Calculated properties

| Crystal | Symmetry | Functional | Density [g/cm³] | Energy above competing phases [meV/atom] | Cohesive energy [eV/atom] |
|---|---|---|---|---|---|
| LaAgZnTeO6 | P21 | r2SCAN meta-GGA | 7.18 | 38 | 4.55 |